DFT results

At the r2SCAN level, the (001) surface of MnP-type CrP (space group Pnma) (5.9 Å film) (remark: doubtful: it includes the strain energy of another functional's geometry) shows a specific surface energy of 2.44 J/m^2.

At the vdW-DF-C09 level, the (100) surface of MnP-type WP (space group Pnma) (5.7 Å film) (remark: doubtful: it includes the strain energy of another functional's geometry) shows a specific surface energy of 2.75 J/m^2.

At the LDA level, the (11-20) surface of InGaNAs (space group P3m1) (7.4 Å film) (remark: doubtful: it includes the strain energy of another functional's geometry) shows a specific surface energy of 0.18 J/m^2.

At the r2SCAN level, the (0001) surface of platinum bismuth antimonide Pt$_2$Bi$_3$Sb (space group R$\bar{3}$, No. 148) (thickness t = 11.9 Å) shows a specific surface energy of 1.01 J/m^2.

According to PBEsol, a (001)-oriented rock-salt lutetium bismuthide surface (space group Fm$\bar{3}$m, No. 225) (thickness t = 9.3 Å) (remark: doubtful: it includes the strain energy of another functional's geometry) has a specific surface energy of 0.62 J/m^2.

Experiment gives SiO2 (amorphous) a mean surface energy of 0.27 J/m² (surface enthalpy). At the r2SCAN level, the (110) surface of beta-cristobalite SiO2 (space group I-42d) (8.9 Å film) (remark: doubtful: it includes the strain energy of another functional's geometry) shows a specific surface energy of 2.14 J/m^2.

According to WC, the (111) surface of rhodium (Rh) (space group Fm$\bar{3}$m, No. 225) (thickness t = 11.1 Å) (remark: doubtful: it includes the strain energy of another functional's geometry) has a specific surface energy of 2.41 J/m^2.

At the PET-OMAD-S (machine-learned potential) level, the (001) surface of InBi (space group P4/nmm) (14.6 Å film) shows a specific surface energy of 0.24 J/m^2.

According to PBE, a (11$\bar{2}$0)-oriented WC-type niobium nitride surface (space group P$\bar{6}$m2, No. 187) (thickness t = 8.9 Å) has a specific surface energy of 2.85 J/m^2.

At the PBE level, the (10-11) surface of CaZn2As2 (space group P-3m1) (6.4 Å film) shows a specific surface energy of 0.68 J/m^2.

At the PET-OMAD-S (machine-learned potential) level, a (010)-oriented ordered AlP$_{0.5}$As$_{0.5}$ surface (space group Cm, No. 8) (thickness t = 6.0 Å) shows a specific surface energy of 0.93 J/m^2.

In the lab, the (110) surface of GaAs (F-43m) shows a surface energy of 0.73 J/m² (single crystal, (110) face, indentation bend fracture). At the PBE level, a (110)-oriented zinc-blende gallium arsenide surface (thickness t = 14.2 Å) shows a specific surface energy of 0.57 J/m^2.

At the LDA level, the (010) surface of CoNiGe2 (space group Pmc21) (17.9 Å film) (remark: doubtful: it includes the strain energy of another functional's geometry) shows a specific surface energy of 2.15 J/m^2.

According to PET-OMat-S (machine-learned potential), a (100)-oriented intermetallic CoNiAl$_2$ surface (space group I4/mmm, No. 139) (thickness t = 8.1 Å) has a specific surface energy of 1.75 J/m^2.

According to CHGNet 0.3.0 (machine-learned potential), the (001) surface of aluminum tantalate (AlTaO$_4$) (space group P2/c, No. 13) (thickness t = 4.9 Å) has a specific surface energy of 0.92 J/m^2.

Measurements on TiO2 (rutile, P42/mnm) find a mean surface energy of 2.2 J/m² (calorimetry). According to r2SCAN+rVV10, the (110) surface of rutile (titanium dioxide) (thickness t = 12.9 Å) has a specific surface energy of 0.83 J/m^2.